Computed values

Q: What does r²SCAN give for cubic trimolybdenum silicide [Pm-3n, no. 223]?
A: The bulk electronic density of states at E_F is 0.440 states/(eV atom).

Q: What does LAK on r2SCAN geometries give for a Zn atom (bonded to 4 O; 3.96 Å from the defect) at an O vacancy (charge +2; the missing O was bonded to 2 In and 1 Zn; nearest metals In at 2.1 Å, In at 2.4 Å, Zn at 2.7 Å, Ga at 3.1 Å and Zn at 3.4 Å) in amorphous In-Ga-Zn oxide (In:Ga:Zn = 2:1:2) (remark: such values missed their lab check; a learned potential made the glass)?
A: The ⁶⁷Zn quadrupolar coupling constant C_Q is -19.8 MHz.

Q: What does harmonic transition-state theory on rev-vdW-DF2 give for the elementary step Ti(NH)Br2* → TiNBr2* + H* at the N/Ti-terminated (100) surface of TiN (remark: this method missed its lab check on barriers)?
A: The log₁₀ of the forward rate constant k_f (s⁻¹) at 200 °C is 0.4, the log₁₀ of the forward rate constant k_f (s⁻¹) at 300 °C is 2.5, the log₁₀ of the forward rate constant k_f (s⁻¹) at 400 °C is 3.9 and the common logarithm of the rate constant of the back reaction in s⁻¹ per site, at 300 °C and unit coverages is 8.6.

Task: estimate the RPBE//rev-vdW-DF2 result for CH3CHOH adsorbed on Rh(111) precovered with 9.9 CO per nm² (1.01 nm² cell) (remark: the same calculation in rev-vdW-DF2 missed its lab check on clean surfaces; includes a transfer of charge that depends on the cell, and is probably overstated; it binds differently on the clean surface).
Answer: shift in adsorption energy vs. the clean surface (positive if weaker) -0.29 eV

Task: estimate the DD-r2SCAN result for the v_{O} defect in tetragonal hafnium(IV) silicate [I41/amd, no. 141] (total magnetic moment 0 μB for q = -2 and 1 μB for q = -3) (remark: the spin is unsure; a lower electronic state was found; such barriers missed their lab check, and real ones can be far lower).
Answer: classical electron trapping barrier from configuration-coordinate potential energy curves, defect charge -2 before capture 0.01 eV and Marcus barrier for conduction-band electron capture by the -2 charge state 0.01 eV

Q: What does r²SCAN give for an O atom (bonded to 1 In, 1 Ga and 1 Zn; to 1 In, 2 Ga and 1 Zn without the defect; 3.74 Å from the defect) at interstitial H (charge -1; as a hydroxyl; nearest metals Zn at 2.4 Å, Ga at 2.5 Å, Ga at 2.7 Å, Zn at 2.9 Å and Zn at 2.9 Å) in InGaZnO4 in the amorphous phase (remark: not checked against measurements; a learned potential made the glass; it may ionize in a larger cell; metals trap two of the electrons, and in HSE06 such forms are almost never as stable as charge +1; without the cell's charged background, about 0.2 eV higher per unit of positive charge; with the core hole its sign may differ)?
A: The O 1s binding energy shift without final-state effects, relative to the O average in the defect-free film is 0.10 eV and the ΔE_B(O 1s, initial state) with respect to the same site in the defect-free cell is -0.09 eV.

Task: estimate the HSE06 result for Zr on Ga's site in zinc-blende GaP [F-43m] (with the pure elements as reservoirs) (remark: a hybrid suits this metal reservoir poorly; not checked against measurements).
Answer: formation energy for E_F in the middle of the band gap 0.75 eV, most stable charge state with the Fermi level at midgap 1 e, ΔE_f(q = +1) with the Fermi energy at the VBM -0.38 eV, ΔE_f(q = 0) with the Fermi energy at the VBM 0.92 eV and ΔE_f(q = -1) with the Fermi energy at the VBM 2.91 eV

Q: What does harmonic transition-state theory on RPBE//rev-vdW-DF2 give for the reaction Ti(cyclo[CCHCHCHCH])(Cp)* → Ti(Cp)* + cyclo[CCHCHCHCH]* on Si-terminated C49-TiSi2(021) (axes a < c < b) (remark: the surface itself rearranges)?
A: The log₁₀ of the forward rate constant k_f (s⁻¹) at 200 °C is 1.7, the log₁₀ of the forward rate constant k_f (s⁻¹) at 300 °C is 3.7, the log₁₀ of the forward rate constant k_f (s⁻¹) at 400 °C is 5.2 and the common logarithm of the rate constant of the back reaction in s⁻¹ per site, at 300 °C and unit coverages is 6.4.

Q: What does ωB97M-V//ωB97X-D3(BJ) give for the gas-phase dissociation Mo(NtBu)2(NMe2)⁻ → Mo(NtBu)(NMe2) + NtBu⁻ (remark: not checked against measurements)?
A: The energy change on dissociation at 0 K is 5.67 eV.

Q: What does PBEsol ΔSCF on r2SCAN geometries give for the (Mg_{Al}–O_{N}) defect complex in wurtzite aluminium nitride (charge 0, atom: N with 3 Al at 1.84 to 1.85 Å and 1 Mg at 2.00 Å, 2.0 Å from the defect) (remark: such values missed their lab check)?
A: The ΔE_B(N 1s) relative to the perfect crystal is -0.64 eV.

Task: estimate the LAK on r2SCAN geometries result for an O atom (neighbours In at 2.02 Å (which has 4 O), Zn at 2.03 Å (4 O), Zn at 2.03 Å (4 O), Zn at 2.35 Å (4 O); 2.79 Å from the defect) at an O vacancy (charge +1; the missing O was bonded to 1 In and 3 Zn; nearest metals Zn at 1.9 Å, Zn at 1.9 Å, Zn at 2.5 Å, In at 2.6 Å and In at 3.3 Å) in In-Zn-O in the amorphous phase (In:Zn at. ratio 1:3) (remark: a learned potential made the glass; it may ionize in a larger cell; this form is never the stable one in HSE06).
Answer: local s spin magnetization inside the PAW sphere 0.007 electrons and p-projected spin density integrated over the atomic PAW sphere 0.041 electrons

Q: What does transition-state theory on r2SCAN+rVV10 give for the reaction [C2H5O]* + MoO2Cl2 → Cl* + [C2H5O]MoO2Cl at a full inhibitor layer of ethanol (bound by EtOH + OH* → C2H5O* + H2O; 5.9 per nm²) on amorphous HfO2 film surface with an areal OH density of 6.7/nm² (10 Pa gas pressure, 1.19 nm² cell) (remark: not checked against measurements; from a constrained structure, not a true saddle; one patch of a glass that a learned potential made; the constraint may raise the top; with estimated vibrations)?
A: The activation energy for reaction out of the adsorbed state from the Arrhenius equation at 400 °C is 0.18 eV, the log10 of the forward prefactor in s⁻¹ at 400 °C, with the adsorbed state as the initial state is 11.7, the log10 k_fwd (k_fwd in s⁻¹, adsorbed reactant) at 400 °C is 10.4 and the log10 of the reactive sticking probability at 400 °C is -3.1.

Task: estimate the r2SCAN + Kubo-Greenwood on PBEsol geometries result for the amorphous phase of Ti36Al54C10 (melt-quenched, frozen ions) (remark: this method missed its lab check on glasses; some light atoms bonded to each other; a learned potential made the glass).
Answer: residual resistivity ρ_0 193 uOhm cm

Q: What does r²SCAN give for a Ga atom (bonded to 4 O; 3.36 Å from the defect) at an O vacancy holding one H (charge +1; as H on metal; the missing O was bonded to 3 Ga; nearest metals Ga at 1.9 Å, Ga at 2.1 Å, Ga at 2.3 Å, In at 3.0 Å and Ga at 3.4 Å) in In-Ga-O in the amorphous phase (In:Ga at. ratio 1:5) (remark: such values missed their lab check; a learned potential made the glass)?
A: The gallium-71 quadrupolar coupling C_Q is 19.9 MHz and the asymmetry η_Q of the quadrupole coupling tensor is 0.14.

Q: What does harmonic transition-state theory on rev-vdW-DF2 give for CHCHO* + O* → CCHO* + OH* on Mo(321) (remark: this method missed its lab check on barriers)?
A: The log₁₀(k_1/s⁻¹), forward step, per site with θ = 1 for each adsorbed reactant, T = 200 °C is 2.3, the log₁₀(k_1/s⁻¹), forward step, per site with θ = 1 for each adsorbed reactant, T = 300 °C is 4.1, the log₁₀(k_1/s⁻¹), forward step, per site with θ = 1 for each adsorbed reactant, T = 400 °C is 5.4 and the common logarithm of the rate constant of the back reaction in s⁻¹ per site, at 300 °C and unit coverages is 4.8.

Task: estimate the PBEsol (partly with r2SCAN force constants) + T-matrix and Boltzmann transport result for the Li_{Ga} defect in beta-gallium sesquioxide [C2/m, no. 12] (tet. Ga site, q = -2, defect conc. 1E20 cm-3, carrier-phonon scattering omitted, cell edges b < c < a) (remark: the same calculation in r2SCAN missed its lab check on dopants that give free carriers; the defect's scattering is probably a little low; the change in the bonds probably reaches beyond the atoms calculated).
Answer: lattice thermal conductivity along the a axis at 300 K 11.6 W/(m K), κ_L along b at 300 K 18.4 W/(m K) and phonon thermal conductivity normal to the (001) plane at 300 K 14.9 W/(m K)